DFT results

r2SCAN+rVV10 predicts that an O atom (in C13H17HfO; bonded to C and Hf; accepting an H bond from O) of the adsorbed product of the step O-H* + Hf(MeCp)2Me(OMe) → O-Hf(MeCp)2(OMe)* + CH4 on hydroxylated alpha-phase Al₂O₃ (0001) with 15.3 × 10¹⁴ bridging OH groups per cm² (surface coverage 0.73 nm⁻²) (remark: the product may have lower forms) has a bond length d(O-C) of 1.39 angstrom, a bond length d(O-Hf) of 2.00 angstrom, a H-to-acceptor distance in the hydrogen bond received from oxygen of 1.71 angstrom and a Δz above the uppermost heavy atom of the adsorbate-free surface of 2.2 angstrom.
DD-PBE0 predicts that an O vacancy in amorphous InGaZnO4 of low density (4.75 g/cm³) (168-atom sample no. 8) (remark: a learned potential made the glass; not checked against measurements; corrected for the glass's own relaxation; a lower path may be missing) has a macroscopic migration barrier, highest saddle on the easiest long-range path minus deepest-site energy, q = +2 of 1.59 eV.
RPBE predicts that a single Cu adatom on the Co(0001) surface alloy with 25 at.% Zr in the outermost layer (remark: the added element's arrangement is assumed) has an adatom–Co bond length (shortest) at the most stable site of 2.46 angstrom, an adsorption height at the most stable site, measured from the clean surface's topmost atom of 1.29 angstrom, a Bader charge q in the most favorable site of -0.35 e and an absolute Hirshfeld spin moment of the adatom at its most stable site of 0.01 μ_B.
GGA-PBEsol predicts that random substitution of iridium by silicon in IrSi in Pnma (Ir-site fraction 12%, overall site fraction 6.0/100) (remark: part may come from the host's own distortion; a cell changed shape, which a film might not allow) has a root mean square deviation (RMSD) of atomic positions from the lattice sites of 0.20 angstrom and a largest principal strain against the perfect crystal at equal volume (in any cell, uncertain by up to 2 points) of 8.3 %.